DFT results

α-Al2O3 | AFQMC on cohesion (with the RPA's size correction) | cohesive energy by AFQMC 6.47 eV per atom | share of the cohesive energy that comes from correlation 30 % [measured: cohesive energy 3052 kJ/mol, or 6.326 eV per atom (α, 0 K, from formation enthalpies)]
GeO3Pt (Pm) | r2SCAN meta-GGA | volume 10 Å³/atom
LaCo3Ga2 (P6/mmm) | r2SCAN meta-GGA | bulk modulus 110 GPa
HfMnMo2 (P3m1) | r2SCAN meta-GGA | density 10.42 g/cm³ | energy above competing phases 102 meV/atom | cohesive energy 5.25 eV/atom | states at Fermi level 0.68 per eV per atom
O7Pb3Ti2 (I4/mmm) | HSE06 hybrid DFT | calculated least direct gap 3.10 eV
As4Ga2MgSi (I-42m) | r2SCAN meta-GGA | volume 23 Å³/atom
LiO2Sc (I41/amd), temperature: 2000, phases: crystal | r2SCAN meta-GGA | volume of the crystal at 2000 K, by ab initio dynamics 11.12 Å³ per atom
cubic CoO (Fm-3m) | r²SCAN+U fit to orders | magnon bandwidth by the fit to orders 68 meV | Curie-Weiss temperature by the fit to orders -198 K | magnon speed by the fit to orders 19.7 km/s | mean-field Néel temperature by the fit to orders 351 K [measured: Curie-Weiss temperature -330 K (fcc magnetic ion lattice)]
CaO2V (R-3m) | r²SCANh | volume 11 Å³/atom
HfN4Zn4 (C2/c) | r²SCAN+rVV10 | volume 13 Å³/atom
As4La3Sc (P63/mmc) | r²SCAN+rVV10 | magnetic moment 0.0 μB/atom
Fe20O32Ti (R32) | r²SCAN+U | formation energy -1.7 eV/atom
BaP2Ti (Cmcm) | r2SCAN meta-GGA | formation energy -1.2 eV/atom
Cu5ScO4 (P-3m1) | r2SCAN meta-GGA | volume 13 Å³/atom
BaO3Tc (Pm-3m), u: 3.0, double counting: following, bands: r2scan, kelvin: 600 | r²SCAN+DMFT at 600 K with U = 3 eV, paramagnetic | paramagnet's largest lasting local moment along one axis by DMFT 2.34 μB | largest instantaneous local moment along one axis by DMFT 2.64 μB
GaHfMn3Nb (P63mc), (21-30) face | r2SCAN meta-GGA | surface energy 2.1 J/m2
AlAsO4Sn (Pbam) | r²SCAN+rVV10 | magnetic moment 0.0 μB/atom
RuSi3W2 (P21) | r2SCAN meta-GGA | calculated band gap 0.0 eV
NiPd5In2 (I4mm) | r2SCAN meta-GGA | volume 15 Å³/atom
MoN4Ti2 (P2/m) | r2SCAN meta-GGA | volume 10 Å³/atom
SiTa7 (C2/m) | r2SCAN meta-GGA | calculated band gap 0.0 eV
HfNiSi (Pnma) | r2SCAN meta-GGA | density 10.18 g/cm³ | energy above competing phases -44 meV/atom | cohesive energy 6.14 eV/atom | states at Fermi level 0.12 per eV per atom
Co3In2NiSc4 (Amm2) | r2SCAN meta-GGA | shear modulus 48 GPa | Young's modulus 122 GPa
C3Mo2V2 (C2/m), (101) face | r2SCAN meta-GGA | work function 4.3 eV